DFT results

When HfO₂ in the antipolar Pbca phase with La substituting on 6.25% of cation sites and O-site vacancies on 1.56% (compensating) plus 1.56% (uncompensated) of O sites (stress-free, one quasi-random Hf30La2O62 cell) is calculated with r2SCAN+rVV10 (remark: not checked against measurements), the energy above the polar orthorhombic phase (Pca2_1) is -12.8 meV per formula unit.
When manganese replacing strontium in cubic STO is calculated with DD-RSH-CAM (remark: less sure for a partly filled d or f shell; this method missed its lab check), the (+1/0) level relative to the valence band maximum is 1.73 eV and the (+1/0) level's depth below the conduction band minimum is 2.53 eV.
We ran r2SCAN on an O atom (bonded to 3 In; 3.95 Å from the defect) at an O vacancy with one H 3.9 Å away (charge -1; as H on metal; the missing O was bonded to 2 In and 1 Ga; the metals nearest to the vacant site are In at 1.6 Å, In at 2.0 Å, In at 2.9 Å, In at 3.5 Å and Ga at 3.5 Å) in a-InGaZnO₄ (low density, 5.24 g/cc) (remark: not checked against measurements; a learned potential made the glass; metals trap two of the electrons, and in HSE06 such forms are almost never as stable as charge +1; without the cell's charged background, about 0.2 eV higher per unit of positive charge; with the core hole its sign may differ) and found that its O 1s XPS binding energy shift (initial-state approximation) referenced to the mean of all O sites in the defect-free film is -0.61 eV and its initial-state O 1s core-level shift (CLS) from the same atom's binding energy in the pristine structure is -0.12 eV.
We ran LAK on r2SCAN geometries on an H atom (neighbours In at 1.73 Å (which has 3 O); nearest O at 2.89 and 2.91 Å) at an O vacancy holding one H (charge -1; as H on metal; the missing O was bonded to 3 In and 1 Zn; nearest metals Zn at 1.8 Å, In at 1.9 Å, Zn at 2.0 Å, In at 2.8 Å and In at 3.7 Å) in amorphous InZnO_x (In/Zn = 1/3) (remark: such values missed their lab check, which had only other elements; a learned potential made the glass; it may ionize in a larger cell; metals trap two of the electrons, and in HSE06 such forms are almost never as stable as charge +1; includes a lasting rearrangement of the glass) and found that its ²H quadrupole coupling constant C_Q is 0.065 MHz and its asymmetry parameter η of the electric field gradient tensor is 0.10.